{"compound": "MgGeZnSe3", "space_group": "No. 156", "method": "LDA (VWN)", "computed band gap [eV]": 0.0}
{"compound": "SiGeC2", "space_group": "P3m1", "system": "at 4 GPa", "method": "GFN1-xTB (tight binding)", "hole mass (harmonic mean over directions) [m_e]": 0.801}